Calculated properties

At the r2SCAN on HSE06 geometries level, Ir on C's site in C (Fd-3m) (charge 0, spin 1/2, about C3v symmetry, nucleus: C with 4 C at 1.50 to 1.56 Å and 1 Ir at 2.50 Å, 2.5 Å from the atom with the most spin, mean of 3 alike) shows a net spin on the atom (in its Voronoi cell) of 0.001 electrons.

According to HSE06 hybrid DFT, a substitutional Co impurity at the Ti site (CoTi) in antiferrodistortive strontium titanate (charge 0, spin 1/2, about C1 symmetry, nucleus: Co with 6 O at 1.82 to 1.95 Å, part of the defect and with the most spin) (remark: some of the distortion may be the host's own) has a net spin on the atom (in its Voronoi cell) of 1.015 electrons, a net s spin on the atom (in its PAW sphere) of 0.005 electrons, a net p spin on the atom (in its PAW sphere) of 0.011 electrons and a net d spin on the atom (in its PAW sphere) of 0.992 electrons.

At the DD-PBE0 on HSE06 geometries level, a substitutional Sn impurity at the As site (SnAs) in zinc blende gallium arsenide (charge 0, spin 1/2, about C1 symmetry, nucleus: Ga with 3 As at 2.45 to 2.46 Å and 1 Sn at 2.54 Å, 2.54 Å from the atom with the most spin) (remark: probably depends on the cell's size; sensitive to the k-mesh) shows a net spin on the atom (in its Voronoi cell) of 0.002 electrons.

At the r2SCAN on HSE06 geometries level, the Fe-Al pair (FeGa–AlGa) in β-gallium oxide (charge 0, spin 5/2, on the Ga site with 6 O at a mean 2.00 Å and the Ga site with 6 O at a mean 2.00 Å, about C1 symmetry, nucleus: Fe with 6 O at 1.96 to 2.14 Å, part of the defect and with the most spin) shows a net spin on the atom (in its Voronoi cell) of 4.199 electrons.